wurtzite aluminium nitride (P6_3mc), complex formed by aluminum-site hafnium and aluminum-site magnesium, +1 charge state, S = 1/2, symmetry close to Cs | r²SCAN on HSE06 geometries | spin population summed over all Al atoms -0.01 electrons | spin population summed over all Hf atoms 0.00 electrons | spin population summed over all Mg atoms 0.02 electrons | spin population summed over all N atoms 0.98 electrons
theta-aluminum(III) oxide, complex formed by oxygen-site fluorine and an oxygen-site vacancy, q = 0, S = 1/2, 3-fold and 3-fold coordinated O sites with mean Al–O distances of 1.83 and 1.79 Å, approximate C1 symmetry | HSE06 | spin population summed over all Al atoms 0.69 electrons | spin population summed over all F atoms 0.04 electrons | spin population summed over all O atoms 0.28 electrons